- Cd₂Pt (No. 225): r²SCAN (remark: doubtful) density of states within about 0.4 eV of the Fermi level 0.295 states/eV per atom
- PtIr (No. 166), neutral Pt-on-Ir antisite defect (PtIr), 32 atoms per supercell: optB88-vdW density of states within about 0.4 eV of the Fermi level 1.319 states/eV per atom
- Al₃AgLa (No. 107), Si on the Al site (SiAl) (5-fold site), substituted fraction x = 1/27: r²SCAN density of states within about 0.4 eV of the Fermi level 0.279 states/eV per atom
- ordered Hf₀.₅Zr₀.₅Se₁.₅Te₀.₅ (No. 156): rev-vdW-DF2 density of states within about 0.4 eV of the Fermi level 0.206 states/eV per atom
- half-Heusler AlLiGe: r2SCAN+rVV10 density of states within about 0.4 eV of the Fermi level 0.023 states/eV per atom
- Al₅CoMoTi (No. 123), neutral missing Ti atom (VTi), 32 atoms per supercell: r2SCAN+rVV10 density of states within about 0.4 eV of the Fermi level 0.590 states/eV per atom
- ordered Hf₁.₅Ti₀.₅NbN₃ (No. 12): RPBE density of states within about 0.4 eV of the Fermi level 0.365 states/eV per atom
- Al₄Ag₃ (No. 139), neutral missing Al atom (VAl) (next to 4 Ag and 8 Al), 35 atoms per supercell: GGA-PBEsol (remark: doubtful) density of states within about 0.4 eV of the Fermi level 0.336 states/eV per atom